First-principles data

antimony-selenium-sulfur glass (40 at.% Sb, 30 at.% Se and 30 at.% S)
functional: r²SCAN with HSE06's shift
remark: a learned potential made the glass
index of refraction at 1550 nm: 3.038

amorphous Ge25Te50S25
functional: r²SCAN with HSE06's shift
remark: a learned potential made the glass
index of refraction at 1550 nm: 3.582

amorphous Ag15Sn10Te75
functional: r²SCAN with HSE06's shift
remark: a learned potential made the glass
index of refraction at 1550 nm: 5.268

Se0.63Ge0.32S0.05 glass
functional: r²SCAN with HSE06's shift
remark: a learned potential made the glass
index of refraction at 1550 nm: 2.400

Se0.72Ag0.15Te0.13 glass
functional: r²SCAN with HSE06's shift
remark: a learned potential made the glass
index of refraction at 1550 nm: 3.788

Se0.56As0.26Ge0.18 glass
functional: r²SCAN with HSE06's shift
remark: a learned potential made the glass
index of refraction at 1550 nm: 2.832

amorphous Ge30S50Te20
functional: r²SCAN with HSE06's shift
remark: a learned potential made the glass
index of refraction at 1550 nm: 2.483

Se0.53Ge0.27In0.2 glass
functional: r²SCAN with HSE06's shift
remark: a learned potential made the glass
index of refraction at 1550 nm: 3.414

S0.44Te0.32Ge0.18Si0.06 glass
functional: r²SCAN with HSE06's shift
remark: a learned potential made the glass
index of refraction at 1550 nm: 2.818

Te0.81Ge0.19 glass
functional: r²SCAN with HSE06's shift
remark: a learned potential made the glass
index of refraction at 1550 nm: 4.640

Se0.55S0.28Ge0.17 glass
functional: r²SCAN with HSE06's shift
remark: a learned potential made the glass
index of refraction at 1550 nm: 2.333

amorphous Ga12Sb7Te81
functional: r²SCAN with HSE06's shift
remark: a learned potential made the glass
index of refraction at 1550 nm: 4.639

Sb0.5S0.3Ga0.13Si0.07 glass
functional: r²SCAN with HSE06's shift
remark: a learned potential made the glass
index of refraction at 1550 nm: 4.566

germanium-arsenic-tellurium glass (40 at.% Ge, 10 at.% As and 50 at.% Te)
functional: r²SCAN with HSE06's shift
remark: a learned potential made the glass
index of refraction at 1550 nm: 4.699

S0.32Te0.29Ge0.24As0.15 glass
functional: r²SCAN with HSE06's shift
remark: a learned potential made the glass
index of refraction at 1550 nm: 3.053

Se0.49S0.29As0.22 glass
functional: r²SCAN with HSE06's shift
remark: a learned potential made the glass
index of refraction at 1550 nm: 2.566